Calculated properties

Crystal	Space group	System	Method	Remark	Result
gas-phase dissociative electron attachment e⁻ + Ru(MeCp)(dmpd) → Ru(dmpd)⁻ + MeCp	-	dmpd: 2,4-dimethylpentadienyl	B2GP-PLYP-D3(BJ)//ωB97X-D3(BJ)	not checked against measurements	minimum energy thermochemically required for the reaction at 0 K 5.13 eV
uncovered (0001) face of ruthenium	-	Cl atom (in Cl4Ta; bonded to Ta) of the adsorbed product of the step TaCl5 → TaCl4* + Cl*, coverage 0.99 per nm²	r²SCAN ΔSCF on r²SCAN+rVV10 geometries	not checked against measurements; the product may have lower forms	Cl 2p3/2 core-electron binding energy (CEBE) shift, with the work function of the surface without adsorbate added, vs. the mean CEBE of the inequivalent Cl atoms attached to Ta in an isolated TaCl5 molecule -2.43 eV; initial-state part of the Cl 2p3/2 shift (relative to Cl bonded to Ta in gaseous TaCl5, the mean over its unlike such atoms, after adding the adsorbate-free surface's work function) -0.41 eV; final-state (screening) part of the Cl 2p3/2 shift (relative to Cl bonded to Ta in gaseous TaCl5, the mean over its unlike such atoms, after adding the adsorbate-free surface's work function) -2.02 eV
a-InGaZnO (In:Ga:Zn = 2:2:1)	-	In atom (bonded to 6 O; 3.70 Å from the defect) at interstitial H (charge -1; as a hydroxyl; nearest metals Ga at 2.4 Å, Zn at 2.4 Å, Ga at 2.6 Å, In at 2.8 Å and Zn at 2.9 Å)	r²SCAN	not checked against measurements; a learned potential made the glass; it may ionize in a larger cell; metals trap two of the electrons, and in HSE06 such forms are almost never as stable as charge +1; without the cell's charged background, about 0.2 eV higher per unit of positive charge; with the core hole its sign may differ	initial-state chemical shift of the In 1s binding energy from its mean in the defect-free film 0.79 eV; initial-state In 1s core-level shift (CLS) from the same atom's binding energy in the pristine structure 0.28 eV
zinc-blende AsGa	F-43m	fluorine dopant on an arsenic site (FAs), charge +2, F relaxed off the site	HSE	-	d(F–Ga) for the 2 closest Ga neighboring F or its starting site 2.05 Å; F–Ga stretching force constant for the 2 nearest Ga atoms among the neighbors of F and of its initial site 1.4 eV/Å²; fluorine–gallium separation for the 3rd to 4th closest Ga atoms in the combined coordination environment of F and its starting site 3.49 Å; longitudinal spring constant between fluorine and its 3rd through 4th nearest gallium atoms among the neighbors of its relaxed and initial positions -0.4 eV/Å²
gas-phase dissociation GeMe2Br2 → GeMeBr2 + CH3	-	-	PBE0-D3(BJ)//ωB97X-D3(BJ)	not checked against measurements	ΔE_diss(0 K) 3.19 eV
diamond cubic Si	Fd-3m	interstitial scandium atom (Sc_i), charge +2, spin 1/2, about C3v symmetry, nucleus: Sc with 10 Si at 2.49 to 2.83 Å, part of the defect and with the most spin	HSE	-	spin-up minus spin-down electron count in the atom's Voronoi cell 0.350 electrons; spin-up minus spin-down s occupation in the atom's PAW sphere 0.005 electrons; p-orbital spin population in the atom's PAW sphere 0.007 electrons; atomic d spin population ρ_d (PAW sphere) 0.303 electrons
α-quartz SiO2	P3221	Sn on Si's site, charge 0	r²SCAN	such values missed their lab check; the frozen core may make Si's shifts 10 to 20% too large	mean initial-state Si 2p binding energy shift of 4 atoms at 3.2 Å from the defect centre, relative to the pristine crystal -0.15 eV
reaction GeH2I(g) → GeH2(g) + I(g)	-	-	CCSD(T)//ωB97X-D3(BJ)	not checked against measurements	ΔE_diss(0 K) 1.75 eV
AlMe3 adsorbed on bare Cu2O(111)	-	coverage 0.81 per nm², reacted: split into AlCH3 (on O), CH3 (on O) and CuCH3O (with CuO from the surface, unbound), 2 Al-C bonds opened	rev-vdW-DF2//r²SCAN+rVV10	not checked against measurements; counts from the monomer, though the vapour can be largely dimers; other products may be lower	reactive chemisorption energy, gas-phase reference (negative = exothermic) -3.88 eV
tungstenite (S2W)	P63/mmc	nickel dopant on a tungsten site (NiW)	HSE	less sure for a partly filled d or f shell; a charge may not be stable; a lower state may be missing; this method missed its lab check	trap level E_t − E_v (−/2−) 1.30 eV; trap depth E_c − E_t (−/2−) 0.29 eV
2H-WSe2	P63/mmc	Sb on W's site	DD-RSH-CAM	-	nearest-neighbour Sb–Se distance, charge state 0 2.61 Å; Sb off-site displacement, q = 0 0.29 Å; nearest-neighbour Sb–Se distance, charge state -1 2.62 Å; Sb off-site displacement, q = -1 0.28 Å; nearest-neighbour Sb–Se distance, charge state -2 2.66 Å; Sb off-site displacement, q = -2 0.17 Å
β-Si3N4(0001) with NH2 and NH coverages of 6.0 and 6.0 nm⁻²	-	band of the rock of NH2 bonded to two Si (one mode per cell) at the reacting site after the step N-H* + MoCl5 → N-MoCl4* + HCl, 1.5 nm² cell	r²SCAN+rVV10	not checked against measurements; the product may have lower forms; less sure, as it couples to atoms that were held	IR intensity per cell with the field normal to the surface 3.0 km/mol
two-atom system of uncharged He and Mg in free space	-	lowest electronic state found, head-on collision, by centre-of-mass energy	scalar-relativistic ωB97M-V	not checked against measurements	distance of closest approach r_0 at E = 1000 eV 0.1528 Å; distance of closest approach r_0 at E = 3000 eV 0.0743 Å
BuSH adsorbed on bare W(110)	-	coverage 0.88 per nm², reacted: split into C4H9S (on W) and H (on W), 1 S-H bond opened	rev-vdW-DF2	the same calculation in r2SCAN+rVV10 missed its lab check; other products may be lower	reactive chemisorption energy, gas-phase reference (negative = exothermic) -3.43 eV
near-interface oxygen vacancy in a-Al2O3/a-InGa3Zn2O8	-	0.3 Å into the amorphous InGa3Zn2O8 from interface 1, at a site bonded to 1 Al + 1 Ga + 1 Zn, Fermi level at the VBM of amorphous InGa3Zn2O8, against O2 molecules	HSE	one site in one model; includes a wider rearrangement of the stack; not converged with the cell's size; a lower structure may be missing; not checked against measurements	E^f (q = +2) -2.53 eV
gaseous Mo(NCMe)	-	name: (acetonitrile)molybdenum	ωB97M-V//ωB97X-D3(BJ)	-	Mo 4d character of the vertically ionized orbital 56 %; Mo 5s character of the vertically ionized orbital 32 %; N 2p character of the vertically ionized orbital 6 %; RMS radius of the vertically ionized orbital 1.6 Å
Ta at the bcc Mo Σ9 (221)[1-10] symmetric tilt GB	-	substituting on the most compressed Mo site, one solute atom per 0.89 nm²	r²SCAN	this method missed its lab check	energy change on moving the solute from a substitutional site in bulk Mo to the segregation site 0.70 eV
gas-phase reaction ZnH2 → Zn + H2	-	-	transition-state theory on ωB97M(2)//PBE0-D3(BJ)	not checked against measurements	lg(k∞/s⁻¹) at T = 200 °C -23.3; lg(k∞/s⁻¹) at T = 300 °C -16.7; lg(k∞/s⁻¹) at T = 400 °C -12.1
titanium-doped tetragonal-phase HfO2 (P42/nmc), doping level 6.25% of cation sites	-	clamped to the polar phase's (111) plane at -1% biaxial strain, in its own lowest orientation, one quasi-random Hf30Ti2O64 cell	GGA-PBEsol	not checked against measurements; the tetragonal cell is distorted, and is tetragonal only on average	smallest pseudocubic lattice constant 5.051 Å; median of the three pseudocubic lattice parameters 5.054 Å; largest pseudocubic lattice parameter 5.187 Å
wurtzite AlN	P63mc	O on N's site next to Si on Al's site, charge 0, atom: O with 3 Al at 1.77 to 1.81 Å, part of the defect	HSE06 ΔSCF on r²SCAN geometries	such values missed their lab check	O 1s core-level binding energy shift relative to substitutional O on the N site in charge state +1 -2.74 eV
CSi	P63mc	substitutional Al on the Si site at the C core of the basal 30° Shockley partial dislocation, 4H polytype, Burgers vector 1/3⟨1-100⟩, line along ⟨11-20⟩, glide plane (0001), core structure: glide set, with its core atoms paired along the line, one defect per 12.3 Å of line	r²SCAN	this method missed its lab check in Si	dislocation binding energy for a Fermi level 0.44 eV above the valence band maximum, positive if attractive 0.37 eV; dislocation binding energy for a Fermi level 1.85 eV above the valence band maximum, positive if attractive 0.37 eV
splitting of SiFN(CH3)2* into N(CH3)2* + SiF* on the mixed nickel/silicon-terminated NiSi(111) surface	-	-	optB88-vdW//rev-vdW-DF2	the same calculation in rev-vdW-DF2 missed its lab check; the surface itself rearranges	energy barrier for the surface reaction from the adsorbed initial state 0.54 eV
unsupported (010) nanosheet comprising 6 cationic layers of orthorhombic Pca21-Hf0.5Zr0.5O2	-	polar axis c, Hf and Zr in alternate planes, with 2 NH3 taken up on each face per 27 Å² cell	HSE06 on r²SCAN+rVV10 geometries	not checked against measurements; sensitive to the arrangement of H; the k-mesh can miss a band edge	depth of the bulk conduction band minimum below the mean vacuum level of the two faces -0.53 eV
gaseous CH2	-	name: methylene	PBE0-D3(BJ)//ωB97X-D3(BJ)	this method's mean absolute error is over its lab check's limit	adiabatic electron affinity 0.54 eV